{"compound": "tungsten monoboride", "space_group": "I4₁/amd, no. 141", "method": "r2SCAN", "volumetric mass density [g cm⁻³]": 11.10, "energy relative to competing phases [meV atom⁻¹]": 1214, "E_coh [eV/atom]": 6.24, "DOS(EF) [per eV per atom]": 0.47, "measured": "WB (tetragonal, I41/amd): density 15.5 g/cm³, cohesive energy 7.73 eV per atom (atomization energy from thermochemical data at 298 K)"}
{"compound": "Cu₂ZrO₅", "space_group": "P-1, no. 2", "method": "r2SCAN", "volume [Å^3/atom]": 12}
{"compound": "Zn2In2Se5", "space_group": "P3m1", "method": "r2SCAN+rVV10", "theoretical direct gap Eg^dir [eV]": 0.21}
{"compound": "Y₂Rh₃AuZn₂", "space_group": "P4/mmm, no. 123", "method": "r2SCAN+rVV10", "G-modulus [GPa]": 52, "Young modulus [GPa]": 138}
{"compound": "CoIr", "space_group": "P4/mmm, no. 123", "method": "r2SCAN", "magnetization M [Bohr magnetons per atom]": 0.0}
{"compound": "(110)-oriented Be₃SiB₂ surface", "space_group": "I-42d, no. 122", "method": "r2SCAN", "surface energy γ [J/m²]": 1.9}
{"compound": "In₃Ga₂Sb₅", "space_group": "C2, no. 5", "method": "r2SCAN+rVV10", "E_form [eV/atom]": -0.2}
{"compound": "GaSi₃N₅", "space_group": "Cm, no. 8", "method": "r2SCAN", "E_form [eV/atom]": -1.0}
{"compound": "SiB₂O₅", "space_group": "Cmc2₁, no. 36", "method": "r2SCAN", "volumetric mass density [g cm⁻³]": 3.23, "energy relative to competing phases [meV atom⁻¹]": 172, "E_coh [eV/atom]": 6.46}
{"compound": "yttrium scandium aluminum garnet", "space_group": "Ia-3d, no. 230", "method": "r2SCAN", "magnetization M [Bohr magnetons per atom]": 0.0}
{"compound": "YZr₂Te₃", "space_group": "I4/mmm, no. 139", "method": "r2SCAN+rVV10", "E_form [eV/atom]": -1.0}
{"compound": "Nb₂V₅CrBeB₄", "space_group": "P4/mcc, no. 124", "method": "r2SCAN", "E_form [eV/atom]": -0.6}